DFT results

According to DFT-PBE, W3MoTe4Se4 (Pm) (remark: doubtful: it includes the strain energy of another functional's geometry) has a mixing energy relative to W3MoTe8 and W3MoSe8 in the Pm structure of -6.078 meV/atom.